First-principles data

| compound | case | theory | remark | XPS chemical shift of Ru 3d5/2 from the substrate component [eV] |
|---|---|---|---|---|
| bare, unpassivated (110) RuAl | surface Ru atom (bonded to 6 Al and 4 Ru, and to Si of the adsorbate; 0.1 Å above the adsorbate-free surface's top heavy atom) beside intact adsorbed SiH3, adsorption density 1.00 nm⁻² | PBEsol ΔSCF on r2SCAN+rVV10 geometries | its lab check passed, but had no case like this; partly dissociated, with a bond stretched by over 18%; at best metastable, as a reacted form is lower | 0.13 |